{"formula": "the reaction RuO(acac)* → RuO* + acac* on Ru(0001)", "case": "acac: acetylacetonate", "xc": "RPBE//rev-vdW-DF2", "remark": "close to its periodic image, so may depend on the cell's size; the barrier may be too low, as DFT didn't follow the whole path", "Ea from the adsorbed reactant [eV]": 0.94}
{"formula": "elementary step C₂H₅* + * → C₂H₄* + H* on Ir(111)", "xc": "rev-vdW-DF2", "remark": "this method missed its lab check", "Ea from the adsorbed reactant [eV]": 0.41}
{"formula": "the reaction CH3CH2OH* → CH3CH2O* + H* on Mo(110) precovered with 5.3 Br per nm²", "case": "1.12 nm² cell", "xc": "rev-vdW-DF2", "remark": "this method missed its lab check on clean surfaces' barriers; the layer rearranges into a higher form than its reference, and a lower one may exist", "Ea from the adsorbed reactant [eV]": 0.50, "reverse activation barrier from the separately adsorbed products [eV]": 1.71, "ETS(covered) − ETS(clean), both relative to the gas phase [eV]": 0.43}
{"formula": "elementary step CH₃CH(CH₃)NH₂* + * → CH₃C(CH₃)NH₂* + H* on Rh(111)", "xc": "r²SCAN+rVV10//rev-vdW-DF2", "remark": "the same calculation in rev-vdW-DF2 missed its lab check; the slab's lower magnetic state isn't used", "Ea from the adsorbed reactant [eV]": 0.76, "apparent activation barrier, referenced to the gas-phase reactant [eV]": -0.87}
{"formula": "CH₃Br* → CH₃* + Br* on the Si-terminated C54-TiSi₂(111) surface", "xc": "optB88-vdW//rev-vdW-DF2", "remark": "the same calculation in rev-vdW-DF2 missed its lab check", "Ea from the adsorbed reactant [eV]": 0.75, "apparent activation barrier, referenced to the gas-phase reactant [eV]": 0.32}
{"formula": "CHCHCH* fragmentation step giving C₂H₂* + CH* on an Cu(111) slab", "xc": "optB88-vdW//rev-vdW-DF2", "remark": "the same calculation in rev-vdW-DF2 missed its lab check", "Ea from the adsorbed reactant [eV]": 1.64}
{"formula": "dissociation of adsorbed CNH into CN* and H* on Si-terminated CoSi₂(111)", "xc": "rev-vdW-DF2", "remark": "this method missed its lab check", "Ea from the adsorbed reactant [eV]": 1.22}